At the level of a mean-field microkinetic model on optB88-vdW//rev-vdW-DF2 (worse than guessing on published processes), thermal ALD of TiSi2 on Si-terminated C49-TiSi2(021) (axes a < c < b) from TiCpCl3, then SiH3N(CH3)2 (doses: 10 Pa for 2 s then 100 Pa for 10 s, with 5 s purges) (remark: this model missed its lab check; the model has no sink for the precursor's carbon, so any that stays limits growth; no growth of TiSi2, with solid Si3N4 favoured; that may be false, as this functional puts deposition too far uphill) shows a net GPC (Si, 200 °C) of 0.00 atoms/nm² and a net GPC (Ti, 200 °C) of 0.00 atoms/nm².
According to LAK on r²SCAN geometries, an O atom (bonded to 2 Ga and 2 Zn; 3.12 Å from the defect) at an O vacancy with one H 2.6 Å away (charge -1; as H on metal; the missing O was bonded to 4 Zn; the metals nearest to the vacant site are Zn at 1.5 Å, Zn at 1.6 Å, Zn at 1.8 Å, Zn at 2.1 Å and Zn at 3.5 Å) in amorphous Ga-Zn-O with Ga:Zn = 1:2 (remark: such values missed their lab check; a learned potential made the glass; metals trap two of the electrons, and in HSE06 such forms are almost never as stable as charge +1) has a nuclear quadrupole coupling constant C_Q of ¹⁷O of 2.07 MHz.
At the HSE06 on r²SCAN geometries level, an In atom (bonded to 6 O; 2.61 Å from the defect) at interstitial H (charge +1; as a hydroxyl; nearest metals Zn at 2.3 Å, In at 2.5 Å, In at 2.6 Å, In at 2.8 Å and In at 2.9 Å) in amorphous In-Zn oxide (In:Zn = 1:2) (remark: such values missed their lab check, which had only other elements; a learned potential made the glass) shows a C_Q(¹¹⁵In) of 79 MHz.
According to ωB97X-D3(BJ), the gas-phase abstraction Rh(acac)(cod) + CH3 → Rh(CH3C(O)CHC(CH2)O)(cod) + CH4 (acac: acetylacetonate, cod: 1,5-cyclooctadiene) has a ΔS_r(T = 298 K, P = 1 bar) of -6.6 J/(mol K) and a reaction zero-point energy change ΔE_ZPE of 4.7 kJ/mol.